Computed values

Crystal  Space group  System  Method  Result
VSnSe4  -  sheet, +1.6% biaxial strain in its plane  PBEsol  mean distance to the closest neighbouring atom 2.530 angstrom; thickness between the outermost atoms 3.066 angstrom; shortest Se nearest-neighbour distance 2.473 angstrom; distance from Se to its farthest first-shell neighbor 2.747 angstrom
NaNb4O5F  P4/mmm  -2% biaxial strain in the (001) plane  WC  average DOS within approximately ±0.4 eV of the Fermi level 0.244 states/eV per atom
ordered W0.5Mo0.5SSe  No. 187  -0.75% uniaxial strain along [1-100]  PBE+D3(BJ)  volume 18.4 Å3/atom
vanadium niobium oxide VNbO4  No. 65  +1% biaxial strain in the (010) plane  PBEsol  volume 10.9 Å3/atom